Calculated properties

| Formula | Symmetry | measured | Method | Bulk modulus [GPa] |
|---|---|---|---|---|
| orthorhombic ordered RbBr₀.₇₅I₀.₂₅ | No. 65 | - | PET-MAD-S 1.6 (machine-learned potential) | 12 |
| hexagonal CuZnBa₂P₂ | No. 187 | - | PET-OMat-S (machine-learned potential) | 53 |
| orthorhombic ZnRh₂CaSr | No. 44 | - | DFT-PBEsol | 77 |
| hexagonal diamond Si | - | Si (diamond, Fd-3m): bulk modulus 99 GPa | DFT (r2SCAN) | 97 |
| orthorhombic PdAgTa | No. 40 | - | hybrid DFT (HSE06) | 191 |
| hexagonal BaSrNI | No. 187 | - | PET-OMat-S (machine-learned potential) | 37 |
| tetragonal ordered Ca₅Mg₀.₅Cd₀.₅ | No. 139 | - | PET-OMat-S (machine-learned potential) | 19 |
| tetragonal CdZn₂BeS₄ | No. 111 | - | DFT-PBEsol | 78 |
| SrHg2Al2 | I4/mmm | - | hybrid DFT (HSE06) | 58 |
| cubic PbNi₂Sc | No. 225 | - | SevenNet-l3i5 (machine-learned potential) | 99 |
| orthorhombic In₅As₃S₃ | No. 25 | - | SevenNet-l3i5 (machine-learned potential) | 29 |
| tetragonal InSbS₄ | No. 82 | - | DFT-PBEsol | 13 |